Simulation summary

| formula | space group | method | unit-cell parameter a [angstrom] | cell parameter along the c axis [angstrom] | crystal density [g/cm³] | avg. NN distance r_NN [angstrom] | minimum nearest-neighbour distance [angstrom] |
|---|---|---|---|---|---|---|---|
| Ta4W5Mo | P4/mmm | DFT (r2SCAN) | 3.209 | 16.09 | 17.43 | 2.772 | 2.747 |